Y4CP in C2/c was studied in r2SCAN+rVV10, where its shear modulus equals 39.1 GPa, its Young's modulus equals 96.5 GPa, its Poisson ratio equals 0.24, its density equals 4.40 g/cm³, its hydrostatic bulk modulus equals 58.8 GPa and its universal anisotropy index equals 0.43.

Sr3In2O5F2 in I4/mmm was studied in r2SCAN meta-GGA, where its calculated least direct gap equals 3.61 eV.

Within r2SCAN meta-GGA, Ag₂RbAsO₄ in #121 is found to have a nearest neighbours (As–O) of 1.70 Å, a nearest neighbours (Ag–O) of 2.36 Å and a nearest neighbours (Rb–O) of 2.94 Å.

Within r2SCAN meta-GGA, CrSb2 in C2/c is found to have a mean Bader basin volume (Cr) of 14.6 Å³ and a mean Bader basin volume (Sb) of 30.9 Å³.

Within r2SCAN meta-GGA, Nb₃Ti₃Ge₂Si in #189 is found to have a mean Bader basin volume (Ti) of 10.8 Å³, a mean Bader basin volume (Nb) of 17.3 Å³, a mean Bader basin volume (Ge) of 20.7 Å³ and a mean Bader basin volume (Si) of 20.4 Å³.

InGa₃N₄ (indium gallium nitride) in #156 was studied in r2SCAN meta-GGA, where its bulk over shear modulus equals 1.94, its longitudinal sound speed equals 6.83 km/s, its transverse sound speed equals 3.78 km/s, its mean sound speed equals 4.21 km/s, its Debye temperature equals 542 K and its minimum lattice thermal conductivity equals 1.5 W/(m K).

Within r2SCAN meta-GGA, the 193Ir Mössbauer spectrum of Mg8Ir in I4/mmm is found to have an isomer shift against Ir metal (Ir) of 0.18 mm/s.

Mg₂Pd₄CuSb (magnesium palladium copper antimonide) in #166 was studied in r2SCAN meta-GGA, where its interband ε2 (3 eV) equals 9.3 and its interband ε2 (5 eV) equals 6.7.

Ba₃Ag₃Ga₈ intermetallic in #71 was studied in r2SCAN meta-GGA, where its nearest neighbours (Ga–Ga) equals 2.69 Å, its nearest neighbours (Ag–Ga) equals 2.72 Å and its nearest neighbours (Ba–Ga) equals 3.32 Å.

Ba₂Pd₆InSb (barium palladium indium antimonide) in #166 was studied in r2SCAN meta-GGA, where its absorption of a small sphere in water (400 to 700 nm) equals 23 μm²/μm³ and its absorption of a small sphere in water (700 to 1350 nm) equals 5.7 μm²/μm³.

Sc₈Ge₃SiTe₄ in #166 was studied in r2SCAN meta-GGA, where its states at the Fermi level per eV per atom of its element (Sc 3d) equals 0.17, its states at the Fermi level per eV per atom of its element (Ge 4s) equals 0.00, its states at the Fermi level per eV per atom of its element (Ge 4p) equals 0.11, its states at the Fermi level per eV per atom of its element (Si 3p) equals 0.099, its states at the Fermi level per eV per atom of its element (Te 5s) equals 0.001 and its states at the Fermi level per eV per atom of its element (Te 5p) equals 0.068.

TiNbPd₂ intermetallic in #47 was studied in r2SCAN meta-GGA, where its states at the Fermi level per eV per atom of its element (Ti 3d) equals 0.97, its states at the Fermi level per eV per atom of its element (Nb 4d) equals 0.97 and its states at the Fermi level per eV per atom of its element (Pd 4d) equals 0.30.

CrP₂O₆ in #15 was studied in r2SCAN+U, where its elastic constant (C46) equals -23.4 GPa.

Li4Ba3As4 in Immm was studied in r2SCAN meta-GGA, where its elastic constant (C44) equals 17.3 GPa, its elastic constant (C55) equals 33.2 GPa and its elastic constant (C66) equals 35.9 GPa.

calcium magnesium silicide (CaMgSi) in #189 was studied in r2SCAN + spin-orbit coupling, where its valence spin splitting equals 0.00 meV and its conduction spin splitting equals 0.00 meV.

Within r2SCAN meta-GGA, CrPd₅Zn₂ intermetallic in #55 is found to have a volume of 14.5 Å³/atom.